{"compound": "Cu7Au3", "space_group": "C2/m", "system": "-1.2% uniaxial strain along [100]", "method": "HSE06", "density of states within about 0.2 eV of the Fermi energy [states/eV per atom]": 0.218}
{"compound": "RhCoHf2", "space_group": "P4/mmm", "method": "r²SCAN", "density of states within about 0.2 eV of the Fermi energy [states/eV per atom]": 0.935, "⟨v_F⟩ [10⁵ m/s]": 4.083}
{"compound": "CoSc2As", "space_group": "Amm2", "system": "+2.4% biaxial strain in the (010) plane", "method": "WC", "density of states within about 0.2 eV of the Fermi energy [states/eV per atom]": 0.543, "⟨v_F⟩ [10⁵ m/s]": 2.047}
{"compound": "Sc4As2SbSe", "space_group": "P2/m", "system": "+3.6% biaxial strain in the (001) plane", "method": "r²SCAN", "density of states within about 0.2 eV of the Fermi energy [states/eV per atom]": 0.308, "strain-induced change in total energy [meV atom⁻¹]": 25.52, "average in-plane stress (σ_xx + σ_yy)/2 (tensile > 0) [GPa]": 5.093}